Calculated properties

B2GP-PLYP-D3(BJ)//ωB97X-D3(BJ) predicts that the gas-phase dissociation GaMe3(NCMe) → GaMe2(NCMe) + CH3 (NCMe: acetonitrile) (remark: not checked against measurements) has a bond dissociation energy at 0 K of 3.28 eV.

B2GP-PLYP-D3(BJ)//ωB97X-D3(BJ) predicts that the gas-phase reaction e + TaCl3Br2 → TaCl2Br2 + Cl⁺ + 2e (remark: not checked against measurements) has a thermochemical threshold energy at 0 K of 16.59 eV.

r2SCAN predicts that chlorine substituting for oxygen in amorphous indium gallium zinc oxide (In:Ga:Zn = 1:3:6) (oxygen site, original nearest neighbors: Ga 1.82 Å, Zn 1.87 Å, Zn 1.94 Å) (remark: a learned potential made the glass; not checked against measurements; one site in one model) has a reaction energy of filling the O vacancy (negative if favourable) (from ½Cl2, charge 0 when empty and +1 when filled, Fermi level at the conduction band minimum) of -1.37 eV and a reaction energy of filling the O vacancy (negative if favourable) (from ½Cl2, charge +2 when empty and +1 when filled, Fermi level at the conduction band minimum) of -2.04 eV.

RPBE//rev-vdW-DF2 predicts that atomic Ru adsorbed on Al-terminated RuAl(100) precovered with 14.0 O per nm² (1.07 nm² cell) (remark: the same calculation in rev-vdW-DF2 missed its lab check on clean surfaces; the surface itself rearranges; an adsorbed atom has sunk below the surface; an adsorbed state may be short-lived; the layer has a lower arrangement that the search missed; may include a further rebuilding of the surface) has a formation energy (against Ru(s)) of 0.88 eV and a change in adsorption energy from the clean surface (positive if weaker) of -0.23 eV.

PBE0-D3(BJ) gives the gas-phase reaction InMe3 + H2S → InMe2(SH) + CH4 (remark: not checked against measurements) a reaction enthalpy at 298 K of -128.7 kJ/mol and a reaction entropy at 298 K and 1 bar of -9 J/(mol K).

ωB97X-D3(BJ) predicts that the reactant complex of the gas-phase silylation RhCl(CO)2 + SiHCl3 → Rh(SiCl3)(CO)2 + HCl (singlet) has an entropy at 298 K and 1 bar relative to the separated reactants of -165.5 J/(mol K), a Rh-Cl distance (additional bond between the two reactants) of 2.47 Å, a Rh-Cl Mayer bond order (additional bond between the two reactants) of 0.36 and a total Hirshfeld charge on the first reactant's atoms of -0.14 e.

HSE06-D3(BJ)//r2SCAN+rVV10 with a CCSD(T) cluster correction gives the etch step (*Ge)3GeCl + HF(g) → (*Ge)3GeF + HCl(g) (HF replacing Cl) on Cl-terminated Ge(111) (one Cl per surface Ge atom) (simulation box with 1.25 nm² in-plane area) (remark: r2SCAN+rVV10 missed its lab check on barriers) an activation barrier (from the adsorbed state) of 1.51 eV, a transition-state energy (relative to the separated reactants) of 1.40 eV and a reverse barrier (from the adsorbed products) of 1.19 eV.

rev-vdW-DF2 predicts that an ordered monolayer of the alkyne C8H6 (Si-H* + R-C≡CH → Si-CH=CHR*, R = phenyl) on H-terminated Si(111) (one H per surface Si atom) (5.21 molecules per square nanometre, with 2 in the computational cell) (remark: this kind of calculation missed its lab check) has a monolayer thickness (from the uncoated surface's top atom to the molecules', not counting H) of 6.9 Å.

ωB97M-V/SMD//B3LYP-D4 with no outer waters predicts that the [Fe(H2O)6]²⁺ complex in water (OC-6 geometry, quintet) has a HOMO energy of -8.986 eV, a LUMO energy (may be a diffuse state) of 0.289 eV, a continuum solvation energy of -913.9 kJ/mol and a dipole moment (about the center of mass) of 6.34 D.

PBEsol gives nickel monosilicide (NiSi) [Pnma] (structure type MnP, b < a < c, shear plane (010), shear direction [001], all other σij = 0) (remark: not checked against measurements; not well converged with the k-mesh, so an early peak may not be real) an engineering shear strain at the peak stress of 12.2 %.

optB88-vdW//rev-vdW-DF2 predicts that the NH2* → NH* + H* step on an Rh(111) surface pre-dosed with 7.9 NH per nm² (slab area 1.01 × 10⁻¹⁴ cm² per cell) (remark: the same calculation in rev-vdW-DF2 missed its lab check on clean surfaces' barriers; the barrier may be too high, as the path starts above the reactants' lowest state) has a reverse activation barrier from the separately adsorbed products of 0.84 eV and an energy of the transition state less that on the clean surface, both relative to the gas of 1.59 eV.

r2SCAN+rVV10 predicts that cubic (zinc blende) Al0.67Sc0.33N with 4.17% cation substitution by Ti and 4.17% anion substitution by C (no applied stress, one SQS realization with cell contents Al30Sc16Ti2C2N46) (remark: the same calculation in HSE06 missed its lab check) has a theoretical band gap (counting any defect levels) of 2.65 eV.